First-principles data

- α-cristobalite SiO2(101) with 4.9 single silanols per nm², Cl atom (in Cl2H2O2W; bonded to W) of the adsorbed product of the step O-WCl3(OH)* + H2O → O-WCl2(OH)2* + HCl (earlier: WCl5 binds at O-H and loses Cl as HCl, then H2O replaces the grafted group's Cl with OH, releasing HCl), coverage 0.61 per nm²: r²SCAN ΔSCF on r²SCAN+rVV10 geometries (remark: not checked against measurements; the product may have lower forms) Cl 2p3/2 XPS chemical shift referenced to the Cl atom bonded to H in the free HCl molecule -2.56 eV, initial-state contribution to the Cl 2p3/2 core-level shift relative to Cl bonded to H in gas-phase HCl -0.29 eV, final-state term of ΔBE(Cl 2p3/2) vs. gas-phase HCl (reference Cl bonded to H) -2.27 eV
- GaN(10-10), with one F on each top Ga and one H on each top N, Cl atom (in Cl2MoO2; bonded to Mo; one of 2 alike) of reacted MoO2Cl2 (turned into Cl2FMoO2 (with F from the slab, on F and Ga)), coverage 1.01 per nm²: r²SCAN ΔSCF on r²SCAN+rVV10 geometries (remark: not checked against measurements; other products may be lower) Cl 2p3/2 XPS chemical shift referenced to the Cl atom bonded to Mo in the free MoO₂Cl₂ molecule -1.97 eV, initial-state contribution to the Cl 2p3/2 core-level shift relative to Cl bonded to Mo in gas-phase MoO₂Cl₂ -0.65 eV, final-state term of ΔBE(Cl 2p3/2) vs. gas-phase MoO₂Cl₂ (reference Cl bonded to Mo) -1.32 eV
- clean m-HfO₂(001), Cl atom (bonded to Si; Cl-Si 2.16 Å) of intact adsorbed Si2Cl6, coverage 0.95 per nm²: HSE06 ΔSCF on r²SCAN+rVV10 geometries (remark: not checked against measurements; the surface is metastable, as it has a lower form; at best metastable, as a reacted form is lower) Cl 2p3/2 XPS chemical shift referenced to the Cl atom bonded to Si in the free Si₂Cl₆ molecule -2.99 eV
- bare (101) surface of anatase TiO₂, Cl atom (in Cl3Si; bonded to Si, and to Ti of the surface; one of 2 alike) of reacted SiCl4 (split into Cl3Si (on O and Ti) and Cl (on Ti)), coverage 0.86 per nm²: r²SCAN ΔSCF on r²SCAN+rVV10 geometries (remark: not checked against measurements; other products may be lower) Cl 2p3/2 XPS chemical shift referenced to the Cl atom bonded to Si in the free SiCl₄ molecule -1.10 eV, initial-state contribution to the Cl 2p3/2 core-level shift relative to Cl bonded to Si in gas-phase SiCl₄ 0.32 eV, final-state term of ΔBE(Cl 2p3/2) vs. gas-phase SiCl₄ (reference Cl bonded to Si) -1.42 eV
- clean Pt(111), Cl atom (in Cl2Si; bonded to Si; one of 2 alike) of reacted Si2Cl6 (split into Cl3Si (on Pt), Cl2Si (on Pt) and Cl (on Pt)), coverage 0.94 per nm²: r²SCAN ΔSCF on r²SCAN+rVV10 geometries (remark: not checked against measurements; other products may be lower) BE(Cl 2p3/2) + Φ(adsorbate-free surface) − BE(Cl 2p3/2, Cl bonded to Si in Si₂Cl₆ gas) -2.00 eV, Cl 2p3/2 BE shift, initial-state part (adsorbate-free surface WF added, reference: Cl bonded to Si in gas-phase Si₂Cl₆) 0.10 eV, Cl 2p3/2 BE shift due to final-state effects, referenced to Cl bound to Si in Si₂Cl₆ vapor (WF of the adsorbate-free surface added to the BE) -2.10 eV
- bare TiN(100), Cl atom (bonded to Ti of the surface) of the adsorbed product of the step ZrCl4 → ZrCl3* + Cl*, coverage 0.86 per nm²: PBEsol ΔSCF on r²SCAN+rVV10 geometries (remark: not checked against measurements; the product may have lower forms) BE(Cl 2p3/2) + Φ(adsorbate-free surface) − BE(Cl 2p3/2, Cl bonded to Zr in ZrCl₄ gas) -5.08 eV
- clean Ir(111), Cl atom (bonded to 3 Ir of the surface) of the adsorbed product of the step TaCl5 → TaCl4* + Cl*, coverage 0.98 per nm²: r²SCAN ΔSCF on r²SCAN+rVV10 geometries (remark: not checked against measurements; the product may have lower forms) ΔEB(Cl 2p3/2) + Φ(adsorbate-free surface), relative to the average over 5 Cl bonded to Ta in gaseous TaCl₅ -1.69 eV, initial-state part of the Cl 2p3/2 shift (relative to Cl bonded to Ta in gaseous TaCl5, a mean over 5 such atoms, after adding the adsorbate-free surface's work function) 1.36 eV, final-state (screening) part of the Cl 2p3/2 shift (relative to Cl bonded to Ta in gaseous TaCl5, a mean over 5 such atoms, after adding the adsorbate-free surface's work function) -3.05 eV
- bare Al(111), Cl atom (bonded to 2 Al of the surface) of reacted ClF3 (split into Cl (on Al) and 3 × F (on Al)), coverage 0.91 per nm²: PBEsol ΔSCF on r²SCAN+rVV10 geometries (remark: not checked against measurements; other products may be lower) EB(Cl 2p3/2) + Φ(adsorbate-free surface) − EB(Cl 2p3/2 of Cl bonded to 3 F in gas-phase ClF₃) -9.17 eV
- clean Ru(0001), Cl atom (bonded to 3 Ru of the surface) of the adsorbed product of the step TaCl5 → TaCl4* + Cl*, coverage 0.99 per nm²: RPBE ΔSCF on r²SCAN+rVV10 geometries (remark: not checked against measurements; the product may have lower forms) ΔEB(Cl 2p3/2) + Φ(adsorbate-free surface), relative to the average over 5 Cl bonded to Ta in gaseous TaCl₅ -2.09 eV
- bare Au(111), Cl atom (in Cl4Mo; bonded to Mo; Cl-Mo 2.25 Å) of the adsorbed product of the step MoCl5 → MoCl4* + Cl*, coverage 0.86 per nm²: RPBE ΔSCF on r²SCAN+rVV10 geometries (remark: not checked against measurements; the real surface's full reconstruction is left out; the product may have lower forms) BE(Cl 2p3/2) + Φ(adsorbate-free surface) − BE(Cl 2p3/2, Cl bonded to H in HCl gas) -4.64 eV
- bare Ge(100), with buckled dimers (p(2×2)), Cl atom (bonded to Si; Cl-Si 2.23 Å) of intact adsorbed Si2Cl6, coverage 0.78 per nm²: r²SCAN ΔSCF on r²SCAN+rVV10 geometries (remark: not checked against measurements; at best metastable, as a reacted form is lower) Cl 2p3/2 XPS chemical shift referenced to the Cl atom bonded to Si in the free Si₂Cl₆ molecule -3.58 eV, initial-state contribution to the Cl 2p3/2 core-level shift relative to Cl bonded to Si in gas-phase Si₂Cl₆ -1.44 eV, final-state term of ΔBE(Cl 2p3/2) vs. gas-phase Si₂Cl₆ (reference Cl bonded to Si) -2.14 eV
- hydroxylated monoclinic ZrO2(-111), with 4.5 bridging OH per nm², Cl atom (bonded to Al, and to Zr of the surface; accepting an H bond from O) of intact adsorbed AlCl3, coverage 0.75 per nm²: HSE06 ΔSCF on r²SCAN+rVV10 geometries (remark: not checked against measurements; a bond of the surface opens) Cl 2p3/2 XPS chemical shift referenced to the Cl atom bonded to Al in the free AlCl₃ molecule -2.56 eV
- Si(100)-(2×1) with every dimer capped by one OH and one H, the OH groups aligned on one side of the row, Cl atom (in Cl3Sn; bonded to Sn; accepting an H bond from O; one of 3 alike) of reacted SnCl4 (split into Cl3Sn (on Si) and Cl (on Si)), coverage 0.85 per nm²: HSE06 ΔSCF on r²SCAN+rVV10 geometries (remark: not checked against measurements; the surface is metastable, as it has a lower form; other products may be lower) Cl 2p3/2 XPS chemical shift referenced to the Cl atom bonded to Sn in the free SnCl₄ molecule -2.88 eV
- Si₃N₄(0001) (β phase, NH₂: 6.0 nm⁻², NH: 6.0 nm⁻²), Cl atom (in BClH3N2; bonded to B; accepting an H bond from N) of the adsorbed product of the step N-BCl2* + N2H4 → N-BCl(NHNH2)* + HCl (earlier: BCl3 binds at N-H and loses Cl as HCl), coverage 0.67 per nm²: PBEsol ΔSCF on r²SCAN+rVV10 geometries (remark: not checked against measurements; the product may have lower forms) Cl 2p3/2 XPS chemical shift referenced to the Cl atom bonded to B in the free BCl₃ molecule -3.00 eV
- a-Si₂N₂O with 1.7 NH₂/nm², 3.4 OH/nm² and 3.4 NH/nm², Cl atom (bonded to B; one of 3 alike) of intact adsorbed BCl3, coverage 0.85 per nm²: HSE06 ΔSCF on r²SCAN+rVV10 geometries (remark: not checked against measurements; one small patch, and a learned potential made the glass; the surface is metastable, as it has a lower form; a bond of the surface opens) Cl 2p3/2 XPS chemical shift referenced to the Cl atom bonded to B in the free BCl₃ molecule -3.59 eV